According to transition-state theory on optB88-vdW//r2SCAN+rVV10, tetrakis(dimethylamido)hafnium adsorbed on a full inhibitor layer of benzenethiol (bound by PhSH → C6H5* + S* + ½ H2; 2.0 per nm²) on bare tungsten(110) (lateral cell area: 1.48 nm²) (remark: not checked against measurements; with estimated vibrations) has an activation energy of non-dissociative desorption at 250 °C (Arrhenius) of 1.01 eV, a base-10 logarithm of the rate constant for desorption of the intact molecule in s⁻¹ at 150 °C of 7.0, a base-10 logarithm of the rate constant for desorption of the intact molecule in s⁻¹ at 250 °C of 9.4 and a base-10 logarithm of the rate constant for desorption of the intact molecule in s⁻¹ at 350 °C of 10.9.
According to transition-state theory on ωB97M-V//r2SCAN+rVV10, bis(tert-butylimido)bis(dimethylamido)molybdenum adsorbed on amorphous Si₃N₄ film surface with NH₂ and NH site densities of 4.3 and 4.3 nm⁻², respectively (lateral cell area: 2.33 nm²) (remark: not checked against measurements; one patch of a glass that a learned potential made; the slab has a lower form) has an activation energy of non-dissociative desorption at 250 °C (Arrhenius) of 1.10 eV, a base-10 logarithm of the rate constant for desorption of the intact molecule in s⁻¹ at 150 °C of 5.8, a base-10 logarithm of the rate constant for desorption of the intact molecule in s⁻¹ at 250 °C of 8.4, a base-10 logarithm of the rate constant for desorption of the intact molecule in s⁻¹ at 350 °C of 10.0 and a base-10 logarithm of the rate constant for desorption of the intact molecule in s⁻¹ at 450 °C of 11.2.